Li2SiO3 (lithium metasilicate) in Cmc2_1, no. 36 was studied in PBE0@PBE, where its calculated largest gap near E_F equals 7.962 eV and its calculated energy separation between the highest filled and lowest empty states equals 7.962 eV.